Computed values

compound, case, theory, remark, result
"CH3 adsorbed on the Cp-precovered, Co/Si-terminated CoSi(100) surface (1.9 Cp/nm²)", 1.56 nm² cell, rev-vdW-DF2, this method missed its lab check on clean surfaces, E_ads (negative if bound) -2.23 eV
"Ni(CO)4/NiSi2(111) (Si termination, CH3 precoverage 5.2 nm⁻²)", 1.15 nm² cell, optB88-vdW//rev-vdW-DF2, the same calculation in rev-vdW-DF2 missed its lab check on clean surfaces, E_ads (negative if bound) -0.53 eV; adsorption energy difference from the bare surface (positive if weaker) -0.03 eV
"NbCl5/NbSi2(10-12) (Si termination, CH3 precoverage 6.5 nm⁻²)", 1.53 nm² cell, optB88-vdW//rev-vdW-DF2, "the same calculation in rev-vdW-DF2 missed its lab check on clean surfaces; the surface itself rearranges; includes a transfer of charge that depends on the cell, and is probably overstated; may include a further rebuilding of the surface", E_ads (negative if bound) -1.17 eV
HCOOH adsorbed on CH2CHCHCH2-precovered Ru(0001) with 2.0 CH2CHCHCH2 per nm², 1.02 nm² cell, RPBE//rev-vdW-DF2, the same calculation in rev-vdW-DF2 missed its lab check on clean surfaces, E_ads (negative if bound) -0.05 eV; adsorption energy difference from the bare surface (positive if weaker) 0.13 eV
Ru(dmbd)(CO)3 adsorbed on Al-terminated RuAl(100) precovered with 14.9 Al per nm², "1.61 nm² cell, dmbd: 2,3-dimethylbutadiene", rev-vdW-DF2, this method missed its lab check on clean surfaces; the surface itself rearranges; an adsorbed state may be short-lived; the layer is metastable, E_ads (negative if bound) -2.11 eV; adsorption energy difference from the bare surface (positive if weaker) -0.83 eV
Sn(NMe2)4 adsorbed on bare monoclinic HfO2(001), "coverage 0.95 per nm², intact", rev-vdW-DF2//r²SCAN+rVV10, not checked against measurements; the clean slab may have lower forms, adsorption energy E_ads (negative = exothermic) -3.70 eV
SiH2(NHtBu)2 adsorbed on bare GaN(10-10), "coverage 0.55 per nm², intact", ωB97M-V//r²SCAN+rVV10, "not checked against measurements; partly dissociated, with a bond stretched by over 18%", adsorption energy E_ads (negative = exothermic) -4.00 eV
SiH2I2 adsorbed on Si-terminated IrSi(011) (axes b < a < c) precovered with 2.5 CH2CHCH2 per nm², 1.57 nm² cell, RPBE//rev-vdW-DF2, the same calculation in rev-vdW-DF2 missed its lab check on clean surfaces; it may split as it lands, E_ads (negative if bound) 0.28 eV
"SiMe3(NMe2) adsorbed on AlN(0001), with three F for every four top Al atoms", "coverage 1.00 per nm², intact", HSE06-D3//r²SCAN+rVV10, not checked against measurements; the slab has an unscreened polarization field; a bond of the surface opens, adsorption energy E_ads (negative = exothermic) -2.51 eV
HBr adsorbed on bare InAs(110), "coverage 0.64 per nm², intact", RPBE-D3//r²SCAN+rVV10, "the same calculation in r2SCAN+rVV10 missed its lab check; at best metastable, as a reacted form is lower in r2SCAN+rVV10", adsorption energy E_ads (negative = exothermic) -0.30 eV
N2H4/Ir(211) with 1.6 acac nm⁻² preadsorbed, "1.82 nm² cell, acac: acetylacetonate", rev-vdW-DF2, "this method missed its lab check on clean surfaces; the layer rearranges into a higher form than its reference, and a lower one may exist; the layer has a lower arrangement that the search missed; the search may have missed a lower arrangement of the layer", E_ads (negative if bound) -2.14 eV
"CO over fluorinated c-In2O3(111) (bixbyite, 10.1 F per nm²)", "coverage 0.56 per nm², intact", RPBE-D3//r²SCAN+rVV10, not checked against measurements; one of several forms of this termination, adsorption energy E_ads (negative = exothermic) -0.35 eV
RuCp2 adsorbed on α-cristobalite SiO2(101) with 4.9 Si-H per nm², "coverage 0.61 per nm², intact", HSE06-D3//r²SCAN+rVV10, not checked against measurements, adsorption energy E_ads (negative = exothermic) -0.55 eV
(CH3)2NNH2 on the hfac-covered Rh(111) surface (1.3 hfac nm⁻²), "1.57 nm² cell, hfac: hexafluoroacetylacetonate", rev-vdW-DF2, this method missed its lab check on clean surfaces, E_ads (negative if bound) -2.20 eV
aniline adsorbed on bare monoclinic ZrO2(001), "coverage 0.93 per nm², intact", ωB97M-V//r²SCAN+rVV10, "the surface is metastable, as it has a lower form", adsorption energy E_ads (negative = exothermic) -1.64 eV
atomic N adsorbed on bare 4H-SiC(11-20), coverage 0.93 per nm², r²SCAN+rVV10, this method missed its lab check; a bond of the surface opens, adsorption energy E_ads (negative = exothermic) -4.46 eV; Ead referenced to 0.5 N2 0.34 eV